Simulation summary

| crystal | space group | case | functional | remark | result |
|---|---|---|---|---|---|
| GeSb2Se4 | R3m | - | r2SCAN+rVV10 | - | bulk elastic modulus 37 GPa |
| CrO36Y17Zr6 | P1 | - | r2SCAN | the magnetic order is undecided | highest magnetic moment on any atom 3.14 Bohr magnetons; spontaneous magnetization 0.04 T; magnetic energy difference ΔE = E_other − EFM (lowest-energy other order) 0.0 meV per magnetic atom |
| Er2O7Sn2 | Fd-3m | - | r2SCAN | - | modulus of rigidity 106 GPa; E 268 GPa |
| HgCd15Be8O24 | P1 | - | r2SCANh | - | total magnetic moment per atom 0.00 Bohr magnetons per atom |
| Co13Mn4Pr2 | R3m | (11-23)-oriented surface | r2SCAN | - | surface energy per unit area 1.74 J/m² |
| OTi2Zr | Cmmm | - | r2SCAN+rVV10 | - | total magnetic moment per atom 0.00 Bohr magnetons per atom |
| K2P4SiZn3 | Ibam | - | HSE06 | - | total magnetic moment per atom 0.00 Bohr magnetons per atom |
| In4IrMg | I4/mcm | (100)-oriented surface | r2SCAN | on (100), next to Ir | r2SCAN activation energy for dissociation of adsorbed CH4 1.56 eV; r2SCAN E_act for surface dissociation of CH4 (gas-phase initial state) 1.455 eV; DFT-r2SCAN transition-state energy for bond cleavage in CH4 1.45 eV |
| Hf2Ni4Si4Zr | Immm | - | r2SCAN | - | bulk elastic modulus 187 GPa |
| monoclinic CoSb2 | P21/c | - | r2SCAN | - | total magnetic moment per atom 0.00 Bohr magnetons per atom |
| GeMnTm | Pnma | - | r2SCAN | - | density 8.56 g/cm^3; signed distance to the hull of all other phases (positive above) -18 meV per atom; Fermi-level density of states 0.56 per eV per atom |
| Ag3SbTe3 | Pnma | - | r2SCAN+rVV10 | - | density 6.89 g/cm^3; signed distance to the hull of all other phases (positive above) 40 meV per atom; cohesive energy 2.89 eV per atom |